Calculated properties

At the r²SCAN level, Ag₂GaAl₆ in Immm shows a stiffness coefficient c44 of 30.0 GPa, a stiffness coefficient c55 of 24.8 GPa and a stiffness coefficient c66 of 7.9 GPa.

At the HSE level, Li2MoBr6 in R-3 shows a calculated lowest direct bandgap of 1.26 eV.

According to r²SCAN, chalcopyrite BeSiAs2 in I-42d has a m_e* in the ab plane of 0.37 m_e and an effective mass of electrons along the crystallographic c axis of 0.30 m_e.

At the r2SCAN+rVV10 level, Ra₂CdO₂Cl₂ in C2/m shows an average Bader charge of Ra of 1.60 e, an average Bader charge of Cd of 1.11 e, an average Bader charge of O of -1.33 e and an average Bader charge of Cl of -0.83 e.